Formula	Symmetry	Case	Functional	Remark	Mean atomic volume [Å^3/atom]
ZrAg2	I4/mmm	-	DFT (PBE)	-	19
SnGeSb4Te8	Cm	-1% uniaxial strain along [001]	PET-MAD-S 1.6 (machine-learned potential)	-	34
ordered Hg0.5Zn0.5Al3	P4/mmm	(110) biaxial strain, ε = -1.2%	DFT (PBEsol)	-	17
MgHg3S3Se	R3m	-	DFT (PBE)	-	27
NbW2MoSi8	Cmmm	(100) biaxial strain, ε = -3%	DFT (PBEsol)	-	13
ordered Cd0.5Zn0.5Se0.5Te0.5	R3m	(10-10) biaxial strain, ε = +1.2%	DFT (r2SCAN)	-	29
NbNiAl2	I-4m2	-1% uniaxial strain along [100]	DFT (PBE)	-	15
ordered Cd0.5Zn0.5O	P-4m2	under uniaxial strain of -0.75% in the [100] direction	revPBE+D3	-	15
BaAl2ZrO6	P4/mmm	P = 10 GPa	DFT (PBEsol)	-	10
W3Mo5	C2	-	DFT (r2SCAN)	-	16
HS	F-43m	-	DFT (LDA)	-	10
In5N2P2As	I-4m2	-	DFT (PBEsol)	-	21
ordered Mg0.25Zn0.75O	R3m	under uniaxial strain of -1% in the [1-100] direction	MACE-MPA-0+D3(BJ) (machine-learned potential)	-	12
ZrSi2O6	C222	P = 1.5 GPa	DFT (r2SCAN)	-	17
MnSe2	Pa-3	-	MACE-MPA-0 (machine-learned potential)	not the ground state	19
BaZrIn6	P4/mmm	-1% uniaxial strain along [001]	DFT (PBEsol)	-	25